r²SCAN gives PdBe5 (F-43m) a V/N of 8.9 Å³/atom.

r²SCAN predicts that orthorhombic Bi2F9O6Y5 (No. 36) has a V/N of 14.1 Å³/atom.

r2SCAN+U gives hexagonal Cu6K4O5 (No. 190) a V/N of 17.0 Å³/atom.

r²SCAN predicts that cubic Hf4N (No. 221) has a V/N of 18.2 Å³/atom.